Calculated properties

Within DFT (r2SCAN), WOs2C2(0001) (#194) is found to have a surface formation energy of 3.39 J m⁻².

The (110) surface of Zn4O3S (I-42m) was studied in DFT (r2SCAN), where its surface formation energy equals 0.83 J m⁻².

La2BiO2(311) (#64) was studied in DFT (r2SCAN), where its surface formation energy equals 0.76 J m⁻².

Ti7Ni3Pt6N3(111) (#221) (no spin) was studied in DFT (PBEsol), where its surface formation energy equals 2.29 J m⁻².